Calculated properties

When Mg4Pt2GaSi in No. 187 is calculated with r²SCAN, the imaginary dielectric function ε_2 (interband only) at 0.5 eV is 5.8, the imaginary dielectric function ε_2 (interband only) at 0.75 eV is 24, the imaginary dielectric function ε_2 (interband only) at 1 eV is 15, the imaginary dielectric function ε_2 (interband only) at 1.25 eV is 13, the imaginary dielectric function ε_2 (interband only) at 1.5 eV is 12 and the imaginary dielectric function ε_2 (interband only) at 2 eV is 18.
We ran r²SCAN on Sc2HfZrAs4 in No. 10 and found that its imaginary dielectric function ε_2 (interband only) at 0.5 eV is 9.6, its imaginary dielectric function ε_2 (interband only) at 0.75 eV is 9.4, its imaginary dielectric function ε_2 (interband only) at 1 eV is 7.4, its imaginary dielectric function ε_2 (interband only) at 1.25 eV is 7.1, its imaginary dielectric function ε_2 (interband only) at 1.5 eV is 7.3 and its imaginary dielectric function ε_2 (interband only) at 2 eV is 8.9.
We ran r²SCAN on HfZrPd2Cu2In2 in No. 115 and found that its imaginary dielectric function ε_2 (interband only) at 3 eV is 11 and its imaginary dielectric function ε_2 (interband only) at 5 eV is 14.
When Cu2Au in No. 139 is calculated with r²SCAN, the imaginary dielectric function ε_2 (interband only) at 0.5 eV is 46, the imaginary dielectric function ε_2 (interband only) at 0.75 eV is 26, the imaginary dielectric function ε_2 (interband only) at 1 eV is 12, the imaginary dielectric function ε_2 (interband only) at 1.25 eV is 4.6, the imaginary dielectric function ε_2 (interband only) at 1.5 eV is 3.8 and the imaginary dielectric function ε_2 (interband only) at 2 eV is 7.0.
When BaLa3Au4 in No. 6 is calculated with r²SCAN, the imaginary dielectric function ε_2 (interband only) at 0.5 eV is 66, the imaginary dielectric function ε_2 (interband only) at 0.75 eV is 45, the imaginary dielectric function ε_2 (interband only) at 1 eV is 39, the imaginary dielectric function ε_2 (interband only) at 1.25 eV is 30, the imaginary dielectric function ε_2 (interband only) at 1.5 eV is 21 and the imaginary dielectric function ε_2 (interband only) at 2 eV is 11.
When Cu3Ag in No. 166 is calculated with r²SCAN, the imaginary dielectric function ε_2 (interband only) at 0.5 eV is 16, the imaginary dielectric function ε_2 (interband only) at 0.75 eV is 3.6, the imaginary dielectric function ε_2 (interband only) at 1 eV is 1.6, the imaginary dielectric function ε_2 (interband only) at 1.25 eV is 0.93, the imaginary dielectric function ε_2 (interband only) at 1.5 eV is 0.62 and the imaginary dielectric function ε_2 (interband only) at 2 eV is 5.7.
We ran r²SCAN on ScAsTe in No. 129 and found that its imaginary dielectric function ε_2 (interband only) at 0.5 eV is 40, its imaginary dielectric function ε_2 (interband only) at 0.75 eV is 21, its imaginary dielectric function ε_2 (interband only) at 1 eV is 16, its imaginary dielectric function ε_2 (interband only) at 1.25 eV is 17, its imaginary dielectric function ε_2 (interband only) at 1.5 eV is 9.0 and its imaginary dielectric function ε_2 (interband only) at 2 eV is 15.
We ran r2SCAN+rVV10 on TiSeS in No. 10 and found that its imaginary dielectric function ε_2 (interband only) at 3 eV is 5.2 and its imaginary dielectric function ε_2 (interband only) at 5 eV is 8.5.